Computed values

reaction [WOF3(OH)(H2O)] + HF ⇌ [WOF4(H2O)] + H2O in aqueous solution by ωB97M-V/C-PCM//B3LYP-D4 with no outer waters (remark: not checked against measurements, and ωB97M-V/SMD's mean absolute error on binding constants is 8.1 log units) → log K value for the reaction at 25 °C 1.7
β-Ga2O3 (-101) twin boundary by HSE06 (remark: from thin grains and few k-points, so it can be tenths of an eV off; the two grains' band edges are offset, which narrows the gap) → calculated band gap Eg 3.55 eV, highest occupied state energy referenced to the bulk valence-band maximum 0.35 eV, lowest empty level relative to the bulk CBM -0.18 eV
bare (111)-oriented platinum surface, surface Pt atom (bonded to 9 Pt, and to Mo of the adsorbate; level with the adsorbate-free surface's top heavy atom; one of 2 alike) beside the adsorbed product of the step MoO2Cl* → MoO2* + Cl* (earlier: MoO2Cl2 dissociates at its bond to Cl), 0.94 nm⁻² coverage by r2SCAN ΔSCF on r2SCAN+rVV10 geometries (remark: its lab check passed, but had no case like this; the program warned about the relaxation's electronic state; the product may have lower forms) → Pt 4f7/2 core-level binding energy (CLBE, Fermi-level reference, aligned to one measured peak) 70.69 eV, Pt 4f7/2 CLS relative to the substrate component -0.37 eV, initial-state part of BE(Pt 4f7/2) − BE(substrate Pt 4f7/2) -0.53 eV, screening component of the substrate-referenced platinum 4f7/2 binding-energy shift 0.16 eV
*Al(CH3)F → *Al(CH3) + *F over Ru(0001) by RPBE//rev-vdW-DF2 → Ea from the adsorbed reactant 0.92 eV
splitting of adsorbed SiHI into adsorbed SiH and one iodine adatom on the silicon-terminated (210) face of TiSi (axis lengths b < c < a) by RPBE//rev-vdW-DF2 (remark: not checked against measurements) → reaction energy E_rxn, non-interacting separate adsorbates 0.17 eV
T-phase (P42/nmc) ZrO2 (110) film with 6 layers of metal ions and vacuum on both sides, hkl for a 3.6 × 3.6 × 5.2 Å cell, ε_biax = +1.5%, bare, symmetry enforced by HSE06 on r2SCAN+rVV10 geometries (remark: this method missed its lab check; keeps its phase only while its symmetry is held; the k-mesh can miss a band edge) → mean bulk-based ionization potential (IP) of the top and bottom surfaces 8.69 eV
reaction star-C4* → CCC* + C* on Al-terminated θ-CuAl2(001), star-C4: three bare carbon atoms around a fourth by rev-vdW-DF2 (remark: the surface itself rearranges) → stretched C–C distance of the dissociating bond in the transition state 2.06 angstrom, magnitude of the TS imaginary frequency with the slab atoms held fixed 339 1/cm, transition-state net Bader charge of the adsorbate -5.42 e, ΔE_ZPE‡ for the forward reaction -0.05 eV
gaseous MoCl2, name: molybdenum dichloride by B2GP-PLYP-D3(BJ)//ωB97X-D3(BJ) (remark: not checked against measurements) → vertical ionization potential 8.73 eV, AIE 8.56 eV, vertical electron affinity EA_v 1.66 eV, adiabatic electron affinity (AEA) 2.36 eV, negative-ion vertical detachment energy 2.73 eV